First-principles data

Formula & Space group & Case & Theory & Result \\
\hline
12R-Cs$_2$NaCrF$_6$ & - & (11$\bar{2}$0) surface, outermost layer 2 F, subsurface Cs$_2$NaCrF$_2$ & r2SCAN+U & filled surface states above valence top 0.71 eV; tensile surface stress averaged over directions 0.0 N/m \\
monoclinic LiLa$_2$SbO$_6$ & P2$_1$/c & (10$\bar{1}$) surface, outermost layer O, subsurface O and O & DFT-r2SCAN & filled surface states above valence top 0.41 eV; empty surface states below conduction bottom 1.49 eV; tensile surface stress averaged over directions 0.6 N/m \\